Computed values

| Formula | Case | Functional | Remark | Result |
|---|---|---|---|---|
| H<sub>2</sub>O<sub>2</sub>* → 2 OH* on O-precovered Rh(111) (11.9 O/nm²) | 1.01 nm² cell | optB88-vdW//rev-vdW-DF2 | the same calculation in rev-vdW-DF2 missed its lab check on clean surfaces' barriers; the clean surface's value is doubtful | energy of the transition state less that on the clean surface, both relative to the gas 0.27 eV |
| C-site vacancy close to the SiO<sub>2</sub>/4H-SiC interface, model 3 with SiO<sub>2</sub> on both polar faces | 1.2 Å into the 4H-SiC from interface 1, the Si face, (0001), of 4H-SiC against SiO2, at a site bonded to 4 Si | TASK | one site in one model; not converged with the cell's size; the same calculation in HSE06 missed its lab check | transition level above valence band of 4H-SiC (-1/-2) 2.55 eV |
| reaction Ru(chd)(CO)3* → Ru(chd)(CO)2* + CO* on Ru(10-15) precovered with 5.9 NH per nm² | 1.69 nm² cell, chd: 1,3-cyclohexadiene | harmonic transition-state theory on optB88-vdW//rev-vdW-DF2 | the same calculation in rev-vdW-DF2 missed its lab check on clean surfaces' barriers; the layer rearranges into a higher form than its reference, and a lower one may exist; an adsorbed state may be short-lived; the search may have missed a lower arrangement of the layer; may be too fast, as any rise to the separated fragments isn't counted | log10 of the forward rate constant in s⁻¹ (200 °C) 11.2; log10 of the forward rate constant in s⁻¹ (300 °C) 11.6; log10 of the forward rate constant in s⁻¹ (400 °C) 11.9 |
| amorphous In-Ga-O with In:Ga = 2:1 | Ga atom (bonded to 5 O at 1.87 to 2.02 Å), defect-free, quenched sample 8 | r2SCAN meta-GGA | such values missed their lab check; a learned potential made the glass | quadrupole coupling C_Q of ⁷¹Ga -10.7 MHz; field-gradient asymmetry η 0.07 |